compound	space group	theory	remark	result
triclinic FeSi4P4	P1	r²SCAN+SOC	The undoped crystal's own electrons and holes change the coefficient by 10 μV/K or more up to 10¹⁸ per cm³ at 900 K, and the second set's often at heavier doping and lower temperature too. Those values hang on the gap, and on giving electrons and holes the same relaxation time. r2SCAN usually makes a gap too narrow. HSE06 gives these bands a gap of 1.76 eV	undoped conductivity over relaxation time (600 K) 6.9e-05 ×10¹⁸ per Ω m s; undoped conductivity over relaxation time (900 K) 0.0082 ×10¹⁸ per Ω m s
tetragonal Hf3Ge	P42/n	r2SCAN	-	rms displacement along one axis at 298 K (Hf) 0.072 Å; rms displacement along one axis at 298 K (Ge) 0.069 Å